DFT results

r2SCAN+U run on La4 O22 Si4 Ti5 [#12], (010) surface, top layer half a layer of Ti2O12, then La4Ti3Si4O10 finished: magnetic moment within the atomic spheres of the uppermost Ti atoms = 0.48 Bohr magnetons
DFT-HSE06 run on C12H16Br2N2Na2O7S2 [#5] finished: calculated single-layer band gap = 4.59 eV
DFT-r2SCAN run on CaAu3Ga [Pa-3], (111) surface, ending in 3 Au over 3 Ga finished: Δz of surface Au (positive away from the slab center) = -0.32 Å
r2SCAN+rVV10 with HSE06 band edges run on Bi3 La1 Se6 [#11], selenium antisite on the bismuth site, site 2e at 0.97 0.25 0.69, in the growth that favours it most (remark: further charges may be stable) finished: E_f(q = +1, E_F = E_VBM) = 1.63 eV, E_f(q = 0, E_F = E_VBM) = 2.37 eV, E_f(q = -1, E_F = E_VBM) = 3.10 eV
r2SCAN with HSE06 band edges run on La3Ga5SnO14 [P321], O vacancy, site 6g at 0.08 0.23 0.76 (remark: further charges may be stable; By its imaginary polar vibration the perfect crystal would distort at 0 K, and these numbers are for the undistorted form) finished: emission linewidth at 300 K for hole capture by the 0 charge state = 0.67 eV
DFT-HSE06 run on Cd1 Ga1 S1 Sb1 [#160], gallium vacancy (remark: further charges may be stable) finished: charge-state transition level (-1/0) referenced to the VBM = 0.03 eV, charge-state transition level (-1/0) under the CBM = 0.88 eV, charge-state transition level (-2/-1) referenced to the VBM = 0.72 eV, charge-state transition level (-2/-1) under the CBM = 0.19 eV
r2SCAN with HSE06 band edges run on Al2GeO4F2 [Pnma], Si on Al's site finished: number of unpaired electrons in the +1 charge state = 0.00, number of unpaired electrons in the 0 charge state = 1, number of unpaired electrons in the -1 charge state = 0.00
r2SCAN+U run on Mn1 Mo1 O6 Sr2 [#87], (001) surface, top layer half a layer of Sr, then O finished: magnetic moment within the atomic spheres of the uppermost Mo atoms = 0.48 Bohr magnetons, magnetic moment within the atomic spheres of the uppermost Mn atoms = 3.13 Bohr magnetons